First-principles data

Within r2SCAN+D4, a trigonal ZrH2As2O6(0001) slab [P-3m1] is found to have a surface formation energy of 0.1 J/m2.

Within r2SCAN meta-GGA, a monoclinic Mg2Cd2TeSe3(30-1) slab [C2] is found to have a surface formation energy of 0.4 J/m2.

Within r2SCAN+rVV10, an orthorhombic CuInSnS4(211) slab [Imma] is found to have a surface formation energy of 0.7 J/m2.

a monoclinic Hf3NiGe3(113) slab [C2/m] (no spin) was studied in r2SCAN meta-GGA, where its surface formation energy equals 1.6 J/m2.

Within r2SCAN meta-GGA, a cubic Rb2LiYI6(110) slab [Fm-3m] (remark: perhaps lowered by a distortion) is found to have a surface formation energy of 0.1 J/m2.

an orthorhombic Sc2Al3(010) slab [Fdd2] was studied in r2SCAN+rVV10, where its surface formation energy equals 1.7 J/m2.

Within r2SCAN meta-GGA, a tetragonal LiTi4N5(310) slab [I4/m] is found to have a surface formation energy of 1.4 J/m2.

a triclinic AgMg4Ti5O16(010) slab [P1] was studied in r2SCAN meta-GGA, where its surface formation energy equals 1.1 J/m2.